DFT results

- Ni(CH3C(O)CHC(CH2)O) adsorbate on the Ni(111) slab: rev-vdW-DF2 shortest bond from adsorbate Ni to surface Ni 2.26 Å, shortest bond from adsorbate C to surface Ni 1.99 Å, shortest bond from adsorbate O to surface Ni 2.03 Å, longest C-C bond length within the adsorbate 1.50 Å, longest Ni-O bond length within the adsorbate 1.96 Å, longest C-O bond length within the adsorbate 1.33 Å
- bare Mo(110) slab, Mo(CO)6 adsorbed on a full inhibitor layer of butylphosphonic acid (bound by BuPO3H2 → PC4H10O3* + ½ H2; 5.9 per nm²), less one molecule per cell,, 1.54 nm² surface unit cell: r2SCAN+rVV10 (remark: not checked against measurements; the reference layer relaxed to a lower form) molecular adsorption energy (negative if bound) -0.44 eV
- bare Ru(0001) slab, (1-ethyl-1,4-cyclohexadiene)(ethylbenzene)ruthenium adsorbed on a full inhibitor layer of (dimethylamino)trimethylsilane (bound by SiMe3(NMe2) → SiC5H14N* + ½ H2; 1.9 per nm²), 1.57 nm² surface unit cell, gas-phase pressure of 10 Pa: transition-state theory on rev-vdW-DF2//r2SCAN+rVV10 (remark: not checked against measurements; with estimated vibrations) log10 of the equilibrium fractional coverage by the intact molecule, ignoring reactions (250 °C) -14.2
- lone Ru adatom on the Ir-alloyed Ta(110) surface, with Ir in 25% of top-layer sites: transition-state theory on RPBE with r2SCAN+rVV10's prefactor (remark: not checked against measurements; the added element's arrangement is assumed; the prefactor is assumed, and may be tenfold off) rate per path of exchange with a surface atom (25 °C) 2.6 s⁻¹, rate per path of exchange with a surface atom (100 °C) 680 s⁻¹, rate per path of exchange with a surface atom (250 °C) 390000 s⁻¹, rate per path of exchange with a surface atom (400 °C) 1.3e+07 s⁻¹
- Si(100)-(2×1), with one H on each dimer atom, etch step (*Si)SiCl3 → *SiCl + SiCl2(g) (SiCl2 leaving; once the site has reacted with 2 HCl), 1.18 nm² cell: ωB97M-V//r2SCAN+rVV10 (remark: not checked against measurements) reaction energy (to the adsorbed products, before desorption) 1.36 eV
- aqueous-phase Si–C scission by OH⁻ in the Si(OH)3-CH2Si(OH)3 cluster model of SiC or SiCO, extra explicit waters: 3, etchant: 1 M, mechanism: associative: ωB97M-V/SMD//B3LYP-D4 (remark: this method missed its lab check) Gibbs energy of the reactant complex relative to the separated reactants (25 °C) -9.8 kJ/mol, Gibbs energy of the first transition state relative to the separated reactants (Si-O forms and H transfer, 25 °C) 31.4 kJ/mol, Gibbs energy of the intermediate relative to the separated reactants (adduct, 25 °C) 15.7 kJ/mol, Gibbs energy of the second transition state relative to the separated reactants (Si-C breaks and H transfer, 25 °C) 87.9 kJ/mol, Gibbs energy of the product complex relative to the separated reactants (25 °C) -100.3 kJ/mol
- an interstitial N2 molecule in amorphous InGaZnO4 (cooled at 270 K/ps), at a site beside a void where it rests at charge 0 as an N2 molecule, with N bonded to In at 2.62 Å, and N bonded to no metal, Fermi level at the conduction band minimum, against N2 gas: r2SCAN meta-GGA (remark: a learned potential made the glass; not checked against measurements; without dispersion; one site in one model) formation energy (charge 0) 0.36 eV
- gaseous B(NHMe)3, name: tris(methylamino)borane: ωB97X-D3(BJ) zero-point energy 4.619 eV